Computed values

compound & space group & theory & result \\
\hline
CuPtCaGe$_2$ & I-4m2 & r2SCAN & unscreened Drude ħω_p 5.62 eV; lowest principal unscreened plasma frequency 5.36 eV; energy of the lowest-lying plasmon 15.17 eV; quasi-static Q$_{LSPR}$ (−ε$_1$/ε$_2$) at 633 nm 0.30; solar absorptivity of the opaque material 40 %; luminous transmittance T$_{lum}$ for a 10 nm thin film 50 % \\
In$_2$Mg$_4$Ca & P4$_2$/mnm & r2SCAN & ε$_2$ at 0.5 eV excluding the intraband (Drude) term 93; ε$_2$ at 0.75 eV excluding the intraband (Drude) term 73; ε$_2$ at 1 eV excluding the intraband (Drude) term 50; ε$_2$ at 1.25 eV excluding the intraband (Drude) term 48; ε$_2$ at 1.5 eV excluding the intraband (Drude) term 37; ε$_2$ at 2 eV excluding the intraband (Drude) term 22 \\
Ta$_6$Bi$_6$SrBa$_2$O$_{27}$ & Immm & r2SCAN & m$_h$* along b 1.8 m0; a-axis hole effective mass 3.3 m0 \\
RhPdMnS$_4$ & Imma & r2SCAN & modulus of rigidity (G) 25.6 GPa; Young modulus 71.0 GPa; Poisson's coefficient ν 0.39; volumetric mass density 5.34 g/cm^3; bulk modulus (K) 103 GPa; elastic anisotropy index Aᵁ 0.15 \\
SnNi$_6$Sb & P4/mmm & r2SCAN & DOS at E$_F$ with SOC 0.45 per eV per atom \\
InHfSc$_3$ & P2$_1$/m & r2SCAN & In 5p PDOS per atom integrated over occupied states 2.8; normalized first moment of the occupied In 5p projected density of states about E$_F$ -2.06 eV \\
AuIrMg$_2$ & P4/mmm & r2SCAN & average volume per atom 16 Å^3/atom \\
Zn2Ga3Al2 & Immm & r2SCAN & λ at the reflectance dip 630 nm; reflectance at the dip minimum 81 % \\
AuMgLaTe$_3$ & P2$_1$/m & r²SCAN+rVV10 & minimum gold–tellurium bond distance d$_{min}$ 2.77 Å; minimum magnesium–tellurium bond distance d$_{min}$ 2.91 Å; minimum lanthanum–tellurium bond distance d$_{min}$ 3.23 Å \\
Sr2Ti2O5 & Cc & r²SCAN+U & average electron effective mass 0.99 m0 \\
BiGa$_4$As$_3$ & P-43m & r²SCAN+rVV10 & ε$_2$ at 0.5 eV excluding the intraband (Drude) term 2.4; ε$_2$ at 0.75 eV excluding the intraband (Drude) term 2.2; ε$_2$ at 1 eV excluding the intraband (Drude) term 2.0; ε$_2$ at 1.25 eV excluding the intraband (Drude) term 2.3; ε$_2$ at 1.5 eV excluding the intraband (Drude) term 4.5; ε$_2$ at 2 eV excluding the intraband (Drude) term 10 \\
Cu$_4$Hf$_3$Si$_6$ & I4/mmm & r2SCAN & unscreened Drude ħω_p 3.76 eV; lowest principal unscreened plasma frequency 2.47 eV; energy of the lowest-lying plasmon 18.65 eV; quasi-static Q$_{LSPR}$ (−ε$_1$/ε$_2$) at 633 nm 0.00; solar absorptivity of the opaque material 43 %; luminous transmittance T$_{lum}$ for a 10 nm thin film 21 % \\